Computed values

compound & symmetry & system & functional & remark & result \\
\hline
monoclinic HfO2 & P21/c & interstitial B, net spin 0 μB at charge +3 and 1 μB at charge +2, in a metastable form at charge +2 & DFT (r2SCAN) & one charge is never the lowest (negative U); such energies were too low in their lab check & vertical photoionization energy (electron release from charge +2) 1.43 eV \\
beta-Si$_{3}$N$_{4}$ & - & arsenic on the silicon site (As$_{\mathrm{Si}}$), net magnetization 1 μB (q = -4), 0 μB (q = -5) & hybrid DFT (HSE06) & it has rearranged away from the named sites; one charge is never the lowest (negative U); an unsure charge correction; such energies were too low in their lab check & vertical photoionization energy (electron release from charge -5) 1.26 eV; vertical emission energy if radiative (hole capture at charge -5) 4.51 eV \\